Calculated properties

## Bi4As4Se8TeS3 [Pm]
MACE-MPA-0+D3(BJ) (machine-learned potential) results
formation energy: -0.26 eV/atom

## Gd2Co2B3C [P1, no. 1]
PBEsol results
formation energy: -0.34 eV/atom